DFT (r2SCAN) gives Ag substituting for Si in Pt2Si (space group I4/mmm) (1 in 8) a length of lattice vector a of 4.056 Å, a c-axis lattice parameter of 5.736 Å, an average distance from the dopant site to its 8 nearest neighbors of 2.624 Å and a ΔV$_{atom}$/V$_{atom}$ of 1.850 %.

DFT (r2SCAN) predicts that Al at the Si position (Al$_{Si}$) (next to 6 Pd and 3 Zr) in ZrPdSi (space group P31m) (1 of 9 replaced) has a length of lattice vector a of 6.643 Å, a c-axis lattice parameter of 3.902 Å, an average distance from the dopant site to its 9 nearest neighbors of 2.665 Å and a ΔV$_{atom}$/V$_{atom}$ of 0.557 %.

DFT (r2SCAN) gives K2ScTlCl6 (space group R3) a length of lattice vector a of 7.563 Å and a c-axis lattice parameter of 19.15 Å.

DFT (r2SCAN) predicts that Hf$_{15}$B$_3$CN$_{11}$ (space group Cm) has a length of lattice vector a of 10.29 Å, a unit-cell parameter b of 13.72 Å and a c-axis lattice parameter of 7.272 Å.

hybrid DFT (HSE06) predicts that P substituting for Se (3-fold site) in Bi2Se3O10 (space group C2/c) (1 in 6) has a length of lattice vector a of 15.96 Å, a unit-cell parameter b of 8.072 Å, a c-axis lattice parameter of 8.176 Å, an average distance from the dopant site to its 3 nearest neighbors of 1.542 Å and a ΔV$_{atom}$/V$_{atom}$ of 4.817 %.

DFT (r2SCAN) gives Cd substituting for Ga in In2GaSb3 (space group P21) (1 in 4) a length of lattice vector a of 4.518 Å, a unit-cell parameter b of 7.514 Å, a c-axis lattice parameter of 12.01 Å, an average distance from the dopant site to its 4 nearest neighbors of 2.781 Å and a ΔV$_{atom}$/V$_{atom}$ of 1.181 %.

DFT (r2SCAN) gives Ga at the In position (Ga$_{In}$) (site 2 of 4) in In$_7$P$_5$As$_2$ (space group I-4m2) (1 of 14 replaced) a length of lattice vector a of 4.197 Å, a c-axis lattice parameter of 41.47 Å, an average distance from the dopant site to its 4 nearest neighbors of 2.437 Å and a ΔV$_{atom}$/V$_{atom}$ of -1.619 %.

DFT (r2SCAN) predicts that Ni substituting for Fe in TiFePt2 (space group P4/mmm) (1 in 8) (remark: doubtful) has a length of lattice vector a of 3.869 Å, a c-axis lattice parameter of 3.820 Å, an average distance from the dopant site to its 12 nearest neighbors of 2.718 Å and a ΔV$_{atom}$/V$_{atom}$ of -0.447 %.

DFT (r2SCAN) gives Bi at the Sn position (Bi$_{Sn}$) in SrSnGe (space group P3m1) (1 of 9 replaced) a length of lattice vector a of 4.392 Å, a c-axis lattice parameter of 5.331 Å, an average distance from the dopant site to its 3 nearest neighbors of 2.873 Å and a ΔV$_{atom}$/V$_{atom}$ of 0.935 %.

DFT (r2SCAN) predicts that Pb at the Na position (Pb$_{Na}$) in NaBeAs (space group P6$_3$/mmc) (1 of 8 replaced) has a length of lattice vector a of 3.817 Å, a c-axis lattice parameter of 9.070 Å, an average distance from the dopant site to its 12 nearest neighbors of 3.200 Å and a ΔV$_{atom}$/V$_{atom}$ of 2.183 %.

DFT (r2SCAN) predicts that Ti5TaAl2C4 (space group P-3m1) has a length of lattice vector a of 3.086 Å and a c-axis lattice parameter of 18.64 Å.

hybrid DFT (HSE06) gives RaBiO$_2$I (space group C2/c) a length of lattice vector a of 6.207 Å, a unit-cell parameter b of 14.86 Å and a c-axis lattice parameter of 5.865 Å.

DFT (r2SCAN) gives VTaO$_4$ (space group P2/c) a length of lattice vector a of 4.634 Å, a unit-cell parameter b of 5.586 Å and a c-axis lattice parameter of 5.051 Å.

DFT (PBEsol) gives Na at the Y position (Na$_{Y}$) in YB$_6$ (space group Pm-3m) (1 of 8 replaced) a length of lattice vector a of 4.083 Å, an average distance from the dopant site to its 24 nearest neighbors of 3.004 Å and a ΔV$_{atom}$/V$_{atom}$ of 0.542 %.

DFT (r2SCAN) predicts that P substituting for Se (site 3 of 3) in Sc6BSe5 (space group C2/m) (1 in 15) has a length of lattice vector a of 6.627 Å, a unit-cell parameter b of 11.41 Å, a c-axis lattice parameter of 6.575 Å, an average distance from the dopant site to its 6 nearest neighbors of 2.675 Å and a ΔV$_{atom}$/V$_{atom}$ of -0.613 %.

DFT (r2SCAN) gives PtGaSi (space group P4/nmm) a length of lattice vector a of 4.126 Å and a c-axis lattice parameter of 5.862 Å.

DFT (r2SCAN) predicts that MgSnIn$_4$Se$_8$ (space group R3m) has a length of lattice vector a of 8.175 Å and a c-axis lattice parameter of 19.82 Å.

DFT (r2SCAN) predicts that Ga at the vanadium position (Ga$_{V}$) in WV$_2$O$_6$ (space group P4$_2$/mnm) (1 of 8 replaced) has a length of lattice vector a of 4.621 Å, a c-axis lattice parameter of 8.848 Å, an average distance from the dopant site to its 6 nearest neighbors of 1.983 Å and a ΔV$_{atom}$/V$_{atom}$ of -0.223 %.

DFT (r2SCAN) gives Hf at the Ti position (Hf$_{Ti}$) in Ti$_2$Si$_3$C$_5$ (space group I-4m2) (1 of 10 replaced) a length of lattice vector a of 3.163 Å, a c-axis lattice parameter of 23.00 Å, an average distance from the dopant site to its 4 nearest neighbors of 2.124 Å and a ΔV$_{atom}$/V$_{atom}$ of 0.797 %.

DFT (r2SCAN) gives MgMoPd$_6$ (space group P4/mmm) a length of lattice vector a of 3.904 Å and a c-axis lattice parameter of 7.870 Å.

DFT (r2SCAN) gives Hf$_2$CoNiSi$_4$ (space group Pm) a length of lattice vector a of 5.141 Å, a unit-cell parameter b of 3.823 Å, a c-axis lattice parameter of 6.134 Å, a calculated density of 8.867 g/cm³, a mean nearest-neighbor separation of 2.431 Å and a mean separation ⟨d⟩ between silicon and its 3 closest neighbors of 2.362 Å.

r²SCAN+D3(BJ) gives Br at the S position (Br$_{S}$) (next to 2 Mo and 1 Ta) in Ta$_2$NbMoS$_8$ (space group Pmm2) (1 of 16 replaced) a length of lattice vector a of 3.300 Å, a unit-cell parameter b of 12.32 Å, a c-axis lattice parameter of 5.718 Å, an average distance from the dopant site to its 3 nearest neighbors of 2.624 Å and a ΔV$_{atom}$/V$_{atom}$ of 1.133 %.

DFT (r2SCAN) predicts that Mn at the vanadium position (Mn$_{V}$) (8-fold site) in V$_5$W$_4$ (space group I4/mmm) (1 of 15 replaced) has a length of lattice vector a of 9.159 Å, a c-axis lattice parameter of 3.063 Å, an average distance from the dopant site to its 8 nearest neighbors of 2.620 Å and a ΔV$_{atom}$/V$_{atom}$ of -0.810 %.

r²SCAN+rVV10 predicts that NbWS$_2$Se$_2$ (space group P3m1) has a length of lattice vector a of 3.310 Å and a c-axis lattice parameter of 25.43 Å.